Computed values

ordered In0.2Ga0.8P0.4As0.6 (space group I-4m2), (100) surface, 6.0 Å thick film
functional: HSE06
computed energy gap: 0.8 eV

Hf5Ge3 (space group P63/mcm)
functional: HSE12s
density of states N(E) averaged over approximately E_F ± 0.4 eV: 0.392 states/eV per atom

NbLaSr2N4 (space group Pmn21), neutral La self-interstitial (La_i), relative to the pure elements, supercell of 32 atoms
functional: HSE06
remark: doubtful: it includes the strain energy of another functional's geometry
formation energy: 4.0 eV

SnTe3 (space group P4/mmm), (110) surface, 9.4 Å thick film
functional: MS-PBEl
density of states N(E) averaged over approximately E_F ± 0.2 eV: 0.408 states/eV per atom

ordered LiCl0.75Br0.25 (space group Pm-3m), Ag incorporated on the Li sublattice (Ag_Li) (next to 6 Cl), 1-in-16 replacement
functional: LDA
remark: doubtful: it includes the strain energy of another functional's geometry
ΔE_sub: 3.2 eV

Sc6Ge2PTe3 (space group C2/m), (010) surface, 17.7 Å thick film
functional: HISS
density of states N(E) averaged over approximately E_F ± 0.2 eV: 0.251 states/eV per atom

cubic double perovskite strontium aluminum tantalate, H incorporated on the O sublattice (H_O), 1-in-24 replacement
functional: SOGGA11
remark: doubtful: the moment doesn't fit the electron count, so bands are partly filled on this k-mesh
total magnetization of the cell: 0.724 μ_B
max. atomic spin moment m_s: 0.301 μ_B

AlCu2 (space group Cmcm), (001) surface, 4.2 Å thick film
functional: LDA
remark: doubtful: it includes the strain energy of another functional's geometry
surface energy per unit area: 1.5 J/m2

ordered BaSr0.75Ca0.25Bi (space group I-42m)
functional: PET-OMat-S (machine-learned potential)
remark: doubtful: the cell and its end members may not have kept one structure
excess enthalpy over a mechanical mixture of P4/nmm BaCaBi and P4/nmm BaSrBi: 2.703 meV atom⁻¹

VPd3 (space group Pm-3m), (111) surface, 4.4 Å film
functional: r²SCAN+SOC
vacuum work function: 4.8 eV

Sr3B2O6 (space group R-3c), Ga incorporated on the B sublattice (Ga_B), 1-in-8 replacement
functional: r²SCAN+D3(BJ)-ATM
ΔE_sub: 3.3 eV

TiWO4 (space group I-4m2), F incorporated on the O sublattice (F_O) (next to 2 Ti and 1 W), 12.5% F doping
functional: r²SCAN
lattice parameter along the a axis: 3.927 angstrom
c-axis lattice parameter: 8.625 angstrom
mean distance between the dopant and its 3 nearest neighbours: 2.137 angstrom
relative change in volume per atom: 1.415 %